We ran DD-r2SCAN on Ru on Si's site in 3C-SiC (F-43m) (in its lowest form at each charge) (remark: not checked against measurements) and found that its (+/0) CTL above the VBM is 0.98 eV, its pressure coefficient of the (+1/0) transition level relative to the valence band maximum is 6 meV/GPa and its linear pressure coefficient of E_CBM − ε(+1/0) is -8 meV/GPa.
We ran DD-r2SCAN on tin-site yttrium (YSn) in rutile SnO2 (charge-state-specific ground-state geometry) (remark: not checked against measurements) and found that its (0/−) CTL above the VBM is 1.16 eV, its pressure coefficient of the (0/-1) transition level relative to the valence band maximum is -3 meV/GPa and its linear pressure coefficient of E_CBM − ε(0/-1) is 57 meV/GPa.
When the argon interstitial (Ar(i)) in polar orthorhombic HfO2 (No. 29) is calculated with G0W0@r2SCAN + r2SCAN relaxation energies (remark: the carriers may be the host's own; a lower state may be missing; the host's gap may be too narrow; the carriers probably lie mostly on the host's atoms; the guest may have taken a host atom's site; not converged with the cell's size; not checked against measurements), the (2+/0) CTL above the VBM is 1.70 eV.
We ran r²SCAN on Ru interstitial in a-Zr2Al2O7 (ensemble mean over amorphous models, lowest-energy site in each) (remark: not checked against measurements; a learned potential made the glass) and found that its (4+/3+) CTL above the VBM is 1.04 eV, its (3+/2+) CTL above the VBM is 1.79 eV, its (2+/0) CTL above the VBM is 2.47 eV and its (0/−) CTL above the VBM is 3.69 eV.
We ran HSE06 on Cl on Se's site in free-standing monolayer SnSe (puckered) (remark: depends on the cell's size; the same atoms are lower as another defect; one charge is never the lowest in HSE06 (negative U); such values missed their lab check) and found that its (0/−) CTL above the VBM is 1.08 eV, its (0/−) CTL below the CBM is 0.52 eV and its (0/-1) charge transition level relative to the vacuum level is -3.70 eV.
We ran dielectric-dependent range-separated hybrid r2SCAN on substitutional vanadium (V_Mo) in free-standing ML 2H-MoS2 at 2% tensile biaxial strain (remark: a charge is only barely stable; such values missed their lab check) and found that its (+/0) CTL above the VBM is 0.01 eV, its (+/0) CTL below the CBM is 2.23 eV and its (+1/0) charge transition level relative to the vacuum level is -6.50 eV.
We ran r2SCAN with HSE06 band edges on the gold interstitial (Au(i)) in anatase TiO2 (No. 141) (remark: a lower state may be missing; spin-orbit coupling matters here, and is left out; less sure for a partly filled d or f shell; the host's gap is unsure) and found that its (3+/+) CTL above the VBM is 2.37 eV and its (3+/+) CTL below the CBM is 1.27 eV.
When gallium ad-atom on a free-standing GaTe sheet one layer thick is calculated with dielectric-dependent range-separated hybrid r2SCAN (remark: such values missed their lab check), the (+/0) CTL above the VBM is 1.97 eV, the (+/0) CTL below the CBM is 0.86 eV and the (+1/0) charge transition level relative to the vacuum level is -4.12 eV.
We ran HSE06 on an adatom of Li on free-standing monolayer 2H-MoTe2 (remark: such values missed their lab check) and found that its (+/0) CTL above the VBM is 0.95 eV, its (+/0) CTL below the CBM is 0.62 eV and its (+1/0) charge transition level relative to the vacuum level is -4.26 eV.
We ran r2SCAN+rVV10 on W at the Se site of a free-standing 2H-phase Janus WSSe monolayer (remark: such values missed their lab check) and found that its (2+/+) CTL above the VBM is -0.59 eV, its (2+/+) CTL below the CBM is 2.44 eV, its (+2/+1) charge transition level relative to the vacuum level is -6.26 eV, its (+/0) CTL above the VBM is 0.66 eV, its (+/0) CTL below the CBM is 1.19 eV and its (+1/0) charge transition level relative to the vacuum level is -5.00 eV.
We ran r²SCAN on oxygen interstitial defect in a-Ga-Zn-O, Ga/Zn = 1/2 (site with a peroxo group for q = 0, binding Ga (1.89 Å) and Zn (1.98 Å) through one O, and two Zn (1.96, 1.98 Å) through the other) (remark: a learned potential made the glass; not checked against measurements, and a related check on crystals missed; one site in one model) and found that its (0/2−) CTL above the VBM is 0.55 eV.
We ran HSE06 on O interstitial in amorphous In-Ga-Zn-O (In:Ga:Zn = 2:3:1) (site with a peroxo group for q = 0, binding Ga (1.89 Å) and In (2.37 Å) through one O, Ga (1.94 Å) and In (2.20 Å) through the other) (remark: a learned potential made the glass; not checked against measurements, and a related check on crystals missed; one site in one model) and found that its (0/2−) CTL above the VBM is 1.66 eV.
When Li on Si's site in alpha-Si3N4 (P31c) (on the 6c site with 4 N neighbours at a mean 1.74 Å) is calculated with HSE06 (remark: the host's gap may be too narrow), the (0/−) CTL above the VBM is 0.95 eV, the (0/−) CTL below the CBM is 5.18 eV, the (−/3−) CTL above the VBM is 2.67 eV and the (−/3−) CTL below the CBM is 3.46 eV.
When the hydrogen interstitial (H(i)) in WO3 (No. 14) is calculated with HSE06 (remark: a lower state may be missing; a less sure level; the host's gap is unsure), the (+/0) CTL above the VBM is 2.94 eV and the (+/0) CTL below the CBM is 0.17 eV.
We ran G0W0@r2SCAN + r2SCAN relaxation energies on Cu on Li's site in ferroelectric LiTaO3 (R3c) (remark: less sure for a partly filled d or f shell; the host's gap is unsure; not converged with the cell's size; not checked against measurements) and found that its (+/0) CTL above the VBM is 3.81 eV.
When the cobalt interstitial (Co(i)) in Si2ON2 (No. 36) is calculated with HSE06 (remark: a lower state may be missing; less sure for a partly filled d or f shell; a charge may not be stable; the carriers may be the host's own; the host's gap may be too narrow; this method missed its lab check), the (2−/3−) CTL above the VBM is 6.51 eV and the (2−/3−) CTL below the CBM is 0.08 eV.
When oxygen-site nitrogen (NO) in β-Ga2O3 (charge-state-specific ground-state geometry) is calculated with DD-r2SCAN (remark: its two charges lie on unlike sites or axes; not checked against measurements), the (0/−) CTL above the VBM is 3.38 eV, the pressure coefficient of the (0/-1) transition level relative to the valence band maximum is 10 meV/GPa and the linear pressure coefficient of E_CBM − ε(0/-1) is 35 meV/GPa. When Ga2O3 (β, C2/m) is measured, the defect level above the valence band is 0.165 eV (film, for N, acceptor).
We ran r2SCAN with HSE06 band edges on silicon-site gadolinium (GdSi) in ZrSiO4 (No. 141) (remark: the carriers may be the host's own; a charge may not be stable; the host's gap may be too narrow; the carriers probably lie mostly on the host's atoms; this method missed its lab check; 4f levels left out) and found that its (3+/2+) CTL above the VBM is 0.38 eV and its (3+/2+) CTL below the CBM is 6.07 eV.
When an extra Cu atom in hydrogenated amorphous silicon carbonitride (SiCN:H) with 39% H (mean over cells' lowest sites) is calculated with r2SCAN+rVV10 on r2SCAN geometries (remark: not checked against measurements; the glass is a bond-switching model), the (+/−) CTL above the VBM is 1.86 eV.
When O on As's site in free-standing monolayer arsenene (buckled honeycomb) is calculated with rev-vdW-DF2 (remark: such values missed their lab check), the (+/0) CTL above the VBM is -0.10 eV, the (+/0) CTL below the CBM is 1.66 eV, the (+1/0) charge transition level relative to the vacuum level is -5.59 eV, the (0/−) CTL above the VBM is 1.25 eV, the (0/−) CTL below the CBM is 0.31 eV and the (0/-1) charge transition level relative to the vacuum level is -4.24 eV.
We ran dielectric-dependent range-separated hybrid r2SCAN on indium adatom on free-standing single-layer 1T-SnS2 (remark: the defect holds the carrier little better than the perfect sheet does; such values missed their lab check) and found that its (2+/+) CTL above the VBM is 0.23 eV, its (2+/+) CTL below the CBM is 3.36 eV and its (+2/+1) charge transition level relative to the vacuum level is -7.80 eV.
We ran r2SCAN with HSE06 band edges on oxygen-site sulfur (SO) in trigonal YOF (remark: a charge may not be stable; the carriers may be the host's own; the host's gap may be too narrow; the carriers probably lie mostly on the host's atoms) and found that its (2−/3−) CTL above the VBM is 6.41 eV, its (2−/3−) CTL below the CBM is 0.23 eV, its (3−/4−) CTL above the VBM is 6.64 eV and its (3−/4−) CTL below the CBM is 0.00 eV.
When barium-site germanium (GeBa) in rhombohedral BaTiO3 is calculated with DD-RSH-CAM, the (2+/0) CTL above the VBM is 2.53 eV and the (2+/0) CTL below the CBM is 2.77 eV.
When the argon interstitial (Ar(i)) in monoclinic ZrO2 is calculated with DD-RSH-CAM (remark: the carriers may be the host's own; a lower state may be missing; this method missed its lab check), the (2+/0) CTL above the VBM is 2.42 eV, the (2+/0) CTL below the CBM is 3.87 eV, the (0/−) CTL above the VBM is 5.62 eV and the (0/−) CTL below the CBM is 0.66 eV.